Simulation summary

Compound & Space group & Case & Functional & Remark & Result & observed \\
\hline
tetragonal BTaO$_4$ & I4$_1$/amd & Si$_{\mathrm{B}}$, substituted fraction x = 1/6 & PBEsol & - & highest spin moment of any atom 0.180 Bohr magnetons & - \\
CoNi3Si8 & Pmmm & neutral Co-on-Si antisite (next to 4 Ni), 24-atom cell, from the pure elements & PBEsol & - & formation energy E$_f$ 0.62 eV & - \\
AlN & F-43m & (110) surface, 7.8 Å film & PET-OMAD-S+D3(BJ) (machine-learned potential) & - & surface energy σ 2.85 J/m² & - \\
rock-salt LuBi & Fm-3m & - & PBEsol & - & formation energy from the elements -0.76 eV per atom & - \\
inverse spinel MgFe$_2$O$_4$ & Imma & - & r2SCAN & - & highest spin moment of any atom 4.084 Bohr magnetons & MgFe2O4 (spinel, Fd-3m): ordered moment = 2.48 μB (for Fe, Fe3+ on octahedral B site, 14 mol% Mg on A sites, neutron diffraction) \\
rhombohedral IrCoSi$_4$ (iridium cobalt silicide) & R$\bar{3}$m & (11$\bar{2}$0) facet, 7.7-Å-thick slab & PBEsol & - & surface energy σ 1.72 J/m² & - \\
monoclinic NbMoSe$_4$ (niobium molybdenum selenide) & Cm & - & LDA & - & mean density of states in a window of roughly ±0.2 eV centred on E$_F$ 0.600 states/eV per atom & - \\
sinoite (Si$_2$N$_2$O) & - & Sb$_{\mathrm{Si}}$, substituted fraction x = 1/12 & PBE & - & net spin magnetisation per cell 1 Bohr magnetons; highest spin moment of any atom 0.493 Bohr magnetons & - \\
HfSnO4 & P21/m & (100) surface, 11.3 Å film & PBE & - & VBM depth below vacuum 6.92 eV & - \\
rhombohedral PbSnTe$_2$ (lead tin telluride) & R$\bar{3}$m & - & WC & - & calculated minimum direct band gap 0.294 eV & - \\
orthorhombic ordered NiGe$_{0.5}$Si$_{0.5}$ & Pmc2$_1$ & (0 1 0) facet, 11.3-Å-thick slab & PBEsol & - & average nearest-neighbor distance ⟨d$_{NN}$⟩ 2.282 angstrom; distance between the top and bottom atomic planes of the slab 9.869 angstrom; shortest interatomic distance 2.213 angstrom & - \\
trigonal ordered Cd$_{0.5}$Hg$_{0.5}$Se$_{0.5}$Te$_{0.5}$ & P3m1 & V$_{\mathrm{Hg}}^{0}$, supercell size: 36 atoms & r2SCAN & - & calculated HOMO-LUMO gap 0.000 eV & - \\
Li2ZnGe & F-43m & (110) surface, 4.3 Å film & PBE & - & calculated E$_g$ 0.00 eV & - \\
trigonal GaAlNAs & P3m1 & (11$\bar{2}$0) facet, 5.4-Å-thick slab & r2SCAN & - & VBM depth below vacuum 5.33 eV & - \\
W4S7Te & Cm & sheet, 1 layer & PBE+D3(BJ) & doubtful & EA 3.96 eV & - \\
trigonal ScAl$_2$N$_3$ (scandium aluminum nitride) & P$\bar{3}$m1 & H$_{\mathrm{i}}^{0}$, 36-atom cell, chemical potentials of the pure elements & PBE & - & formation energy E$_f$ 1.86 eV & - \\
hexagonal BP & P$\bar{6}$m2 & freestanding sheet, 1-layer & rev-vdW-DF2 & - & average nearest-neighbor distance ⟨d$_{NN}$⟩ 1.855 angstrom; out-of-plane distance between the outermost atoms 0.000 angstrom; unit-cell edge length a 3.212 angstrom & - \\
HfSnMoS$_6$ (hafnium tin molybdenum sulfide) & - & Ga$_{\mathrm{Sn}}$ in a sheet, substituted fraction x = 1/4 & r2SCAN & doubtful & VBM depth below vacuum 5.82 eV & - \\
Co & Fm-3m & (111) surface, 10.0 Å film & WC & - & work function φ 4.07 eV & Co (fcc, Fm-3m): work function = 5 eV \\
orthorhombic CoCuAl$_2$ intermetallic & Pmn2$_1$ & (1 0 0) facet, 8.3-Å-thick slab & PBEsol & - & surface energy σ 1.56 J/m² & - \\
monoclinic ordered Ga$_{0.4}$Al$_{0.6}$P$_{0.4}$As$_{0.6}$ & Cm & (0 1 0) facet, 5.9-Å-thick slab & PBEsol & - & EA 5.10 eV & - \\
rock-salt PbTe & Fm-3m & (001) surface, 9.7 Å film & r2SCAN & doubtful: it includes the strain energy of another functional's geometry & surface energy σ 0.24 J/m² & - \\
tetragonal ordered Zr$_{0.5}$Hf$_{0.5}$O$_2$ & P$\bar{4}$m2 & Ta$_{\mathrm{Hf}}$, substituted fraction x = 1/4 & PBE0 & - & calculated maximum bandgap in the neighbourhood of the Fermi energy 4.240 eV; calculated HOMO-LUMO gap 1.706 eV; net spin magnetisation per cell 0.996 Bohr magnetons; highest spin moment of any atom 0.717 Bohr magnetons & - \\
ThCr2Si2-type BaZn$_2$P$_2$ & - & Se$_{\mathrm{P}}$, substituted fraction x = 1/10 & PET-MAD-S 1.6 (machine-learned potential) & - & energy of substitution -0.63 eV & - \\